Calculated properties

compound  case  method  remark  s-electron gain inside the atomic sphere vs. the same atom with no defect
amorphous gallium-zinc oxide (5:1 Ga:Zn)  Ga atom (with a share of the trapped electrons; neighbours O at 1.84, 1.89 and 1.92 Å; nearest metal Ga at 2.38 Å; 2.28 Å from the defect) at interstitial H (charge -1; as a hydroxyl; nearest metals Ga at 2.3 Å, Ga at 2.4 Å, Ga at 2.6 Å, Ga at 2.7 Å and Zn at 3.1 Å)  r2SCAN  a learned potential made the glass; metals trap two of the electrons  0.12
a-In–Ga–Zn–O with cation ratio In:Ga:Zn = 1:3:6  Zn atom (with a share of the trapped electrons; neighbours O at 1.94, 1.99 and 2.01 Å; nearest metal In at 2.61 Å; 2.53 Å from the defect) at an O vacancy holding one H (charge -1; as H on metal; the missing O was bonded to 1 Ga and 2 Zn; nearest metals Ga at 1.8 Å, Zn at 1.9 Å, Zn at 2.5 Å, Ga at 2.9 Å and Zn at 3.4 Å)  r2SCAN  a learned potential made the glass; it may ionize in a larger cell; metals trap two of the electrons, and in HSE06 such forms are almost never as stable as charge +1  0.05
amorphous gallium-zinc oxide (1:5 Ga:Zn)  Zn atom (with a share of the trapped electrons; neighbours O at 2.03, 2.04 and 2.13 Å; nearest metal Zn at 2.61 Å; 2.01 Å from the defect) at an O vacancy holding one H (charge -1; as H on metal; the missing O was bonded to 4 Zn; nearest metals Zn at 1.9 Å, Zn at 2.0 Å, Zn at 2.1 Å, Zn at 2.2 Å and Zn at 3.4 Å)  r2SCAN  a learned potential made the glass; it may ionize in a larger cell; metals trap two of the electrons, and in HSE06 such forms are almost never as stable as charge +1  0.10
amorphous indium-zinc oxide (2:1 In:Zn)  In atom (with a share of the trapped electrons; neighbours O at 2.12, 2.15, 2.18 and 2.20 Å; nearest metal In at 2.77 Å; 4.55 Å from the defect) at interstitial H (charge -1; as a hydroxyl; nearest metals In at 2.5 Å, Zn at 2.5 Å, In at 2.6 Å, In at 2.7 Å and In at 3.0 Å)  r2SCAN  a learned potential made the glass; it may ionize in a larger cell; metals trap two of the electrons, and in HSE06 such forms are almost never as stable as charge +1  0.10
amorphous indium-zinc oxide (1:3 In:Zn)  Zn atom (with a share of the trapped electrons; neighbours O at 1.94, 2.02 and 2.04 Å; nearest metal Zn at 2.69 Å; 1.44 Å from the defect) at an O vacancy with one H 3.0 Å away (charge -1; as H on metal; the missing O was bonded to 1 In and 3 Zn; the metals nearest to the vacant site are Zn at 1.4 Å, Zn at 1.5 Å, In at 2.1 Å, Zn at 2.5 Å and Zn at 3.2 Å)  r2SCAN  a learned potential made the glass; it may ionize in a larger cell; metals trap two of the electrons, and in HSE06 such forms are almost never as stable as charge +1  0.05